Computed values

At the GGA-PBE level, a (001)-oriented surface of zirconium dodecaboride (#225) (3.7 Å thick) (remark: doubtful: it includes the strain energy of another functional's geometry) shows a surface energy of 3.66 J/m².